First-principles data

Q: What does DFT-r2SCAN give for Al6NiSi4Y2 [No. 166]?
A: The elastic shear modulus is 58.5 GPa, the elastic modulus (E) is 145 GPa, the lateral contraction ratio ν is 0.24, the density is 3.46 g/cm3, the K is 90.7 GPa and the A^U is 0.17.

Task: estimate the DFT-HSE06 result for AcCeIN2 [No. 11].
Answer: theoretical energy band gap 2.60 eV

Q: What does DFT-r2SCAN give for Ca2Rh [C2/m]?
A: The elastic stiffness C44 is 25.7 GPa, the elastic stiffness C55 is 19.6 GPa, the elastic stiffness C66 is 21.2 GPa, the elastic stiffness C15 is 5.3 GPa, the elastic stiffness C25 is -1.9 GPa and the elastic stiffness C35 is 4.9 GPa.

Q: What does DFT-r2SCAN give for hexagonal F6K2Si?
A: The E_f is -3.42 eV atom⁻¹.
In experiments on F6K2Si (cubic, Fm-3m), the formation enthalpy is -2966 kJ/mol.

Task: estimate the r2SCAN+U result for CuLa2O6Pt [No. 14].
Answer: net magnetization 0.10 μ_B/atom

Q: What does r2SCAN+U give for CuF6Fe [No. 148]?
A: The principal EFG component V_zz at the Cu site is -0.097 ×10²¹ V/m², the electric field gradient asymmetry η at the copper nucleus is 0.00, the size of the Cu NMR quadrupolar coupling C_Q is 0.516 MHz, the highest NQR transition frequency for Cu is 0.258 MHz, the principal EFG component V_zz at the Fe site is -0.59 ×10²¹ V/m² and the electric field gradient asymmetry η at the iron nucleus is 0.00.

Q: What does r2SCAN+U give for Np2O9Rb3Sr [No. 156]?
A: The spin contribution to the total magnetic moment with SOC is 0.94 μB per formula unit.

Task: estimate the DFT-r2SCAN result for CoIrSn4 [No. 123].
Answer: plasma frequency ω_p 4.81 eV, rms band velocity at the Fermi level 6.48 ×10⁵ m/s, electrical resistivity times electron MFP 14.4 ×10⁻¹⁶ Ω m², lowest free-carrier plasma energy 4.11 eV, largest principal plasma frequency 5.13 eV and ρλ along the most favorable axis 13.0 ×10⁻¹⁶ Ω m²

Q: What does DFT-r2SCAN give for Sn-119 Mossbauer data on F6Sn2Zn [No. 14]?
A: The isomer shift (IS) at the Sn site relative to CaSnO3 or SnO2 is 3.43 mm/s, the tin quadrupole splitting Δ is 1.92 mm/s, the principal EFG component V_zz at the Sn site is -23.1 ×10²¹ V/m² and the electric field gradient asymmetry η at the tin nucleus is 0.13.

Task: estimate the r2SCAN+rVV10 shifted to the HSE06 gap result for Cs3K2P4 [C2/m].
Answer: theoretical absorption edge offset above E_g 0.30 eV, photon energy at which the direct absorption coefficient reaches 10 μm⁻¹ 0.90 eV, α_direct at λ = 589 nm 5.4 per μm and ideal solar cell efficiency η (thickness L = 0.5 μm, direct absorption) 15.5 %

Q: What does DFT-r2SCAN give for CrMo2W6 [No. 69]?
A: The principal EFG component V_zz at the Cr site is 0.85 ×10²¹ V/m², the electric field gradient asymmetry η at the chromium nucleus is 0.60, the size of the Cr NMR quadrupolar coupling C_Q is 3.09 MHz and the highest NQR transition frequency for Cr is 1.63 MHz.

Task: estimate the DFT-r2SCAN result for Ti2Mn2Rh2GaAl [P-4m2].
Answer: occupation n_3d per Ti atom 2.9, centroid of the occupied Ti 3d PDOS (E_VBM = 0) -2.25 eV, occupation n_3d per Mn atom 5.6, centroid of the occupied Mn 3d PDOS (E_VBM = 0) -2.98 eV, occupation n_4d per Rh atom 8.3 and centroid of the occupied Rh 4d PDOS (E_VBM = 0) -3.30 eV

Q: What does r2SCAN+rVV10 give for Na2MgZnSb2 [Ibam]?
A: The ⟨V_Bader⟩(Na) is 10.7 Å³, the ⟨V_Bader⟩(Mg) is 7.1 Å³, the ⟨V_Bader⟩(Zn) is 18.2 Å³ and the ⟨V_Bader⟩(Sb) is 52.8 Å³.

Task: estimate the r2SCAN+rVV10 result for SrCuCrTe3 [P21/m].
Answer: average Bader charge of Sr 1.46 e, average Bader charge of Cu 0.12 e, average Bader charge of Cr 1.06 e and average Bader charge of Te -0.88 e

Task: estimate the DFT-r2SCAN result for CaMg15 [P-6m2].
Answer: ⟨V_Bader⟩(Ca) 16.1 Å³ and ⟨V_Bader⟩(Mg) 24.2 Å³

Task: estimate the DFT-r2SCAN result for Cl4Hg2K2O3S [No. 11].
Answer: elastic stiffness C44 4.7 GPa, elastic stiffness C55 7.2 GPa, elastic stiffness C66 6.9 GPa, elastic stiffness C15 2.0 GPa, elastic stiffness C25 0.6 GPa and elastic stiffness C35 1.3 GPa

Q: What does DFT-r2SCAN give for Y2UAs3 [I4/mmm]?
A: The principal EFG component V_zz at the Y site is 0.42 ×10²¹ V/m² and the electric field gradient asymmetry η at the yttrium nucleus is 0.50.

Q: What does DFT-r2SCAN give for MgPa2O6 [Pnnm]?
A: The VB1–VB2 splitting is 0.19 eV.

Q: What does r2SCAN+rVV10 give for Na2HgOBr2 [Cmcm]?
A: The E_f is -1.30 eV atom⁻¹.

Q: What does r2SCAN shifted to the HSE06 gap give for Ba3O9PbSn2 [No. 164]?
A: The RI (long-wavelength limit) is 2.13, the electronic dielectric constant is 4.55, the refractive index at 589 nm is 2.28, the long-wavelength Δn is 0.005, the Δn at 589 nm is 0.003 and the photon energy at which the direct absorption coefficient reaches 1 μm⁻¹ is 1.81 eV.

Task: estimate the DFT-r2SCAN result for AgAuBaSn2 [No. 119].
Answer: worst-axis resistivity scaling figure of merit ρ_0 × λ 18.3 ×10⁻¹⁶ Ω m²

Q: What does DFT-r2SCAN give for Ca3Mg7Pd4 [No. 12]?
A: The Mg–Pd nearest-neighbor distance is 2.66 Å and the Ca–Pd nearest-neighbor distance is 3.05 Å.

Task: estimate the r2SCAN+U result for NiO3Te [No. 62].
Answer: E_hull 44 meV per atom, density 6.63 g/cm3 and DFT+SOC formation energy -1.171 eV atom⁻¹

Task: estimate the DFT-r2SCAN result for Nb3Ta4W [No. 53].
Answer: occupation n_5d per Ta atom 4.0, normalized first moment of the occupied Ta 5d projected density of states about E_F -1.76 eV, occupation n_4d per Nb atom 4.3, normalized first moment of the occupied Nb 4d projected density of states about E_F -1.76 eV, occupation n_5d per W atom 4.9 and normalized first moment of the occupied W 5d projected density of states about E_F -1.93 eV